## ZnV2O4 (space group I4_1/a, tetragonal), temperature: 600 K
r2SCAN+U results
median free path (heat carriers): 63 nm
median speed (heat carriers): 3.6 km/s
median lifetime (heat carriers): 15 ps

## CaTiTeO6 (space group P-31c), at 300 K
r2SCAN results
median free path (heat carriers): 29 nm
median speed (heat carriers): 3.2 km/s
median lifetime (heat carriers): 9.9 ps

## NaSr3NbO6 (space group R-3c, rhombohedral), temperature: 600 K
r2SCAN results
median free path (heat carriers): 14 nm
median speed (heat carriers): 3.1 km/s
median lifetime (heat carriers): 4.3 ps

## Ba2Fe3O8 (space group P-1, triclinic), temperature: 600 K
r2SCAN+U results
median free path (heat carriers): 10 nm
median speed (heat carriers): 2.6 km/s
median lifetime (heat carriers): 3.6 ps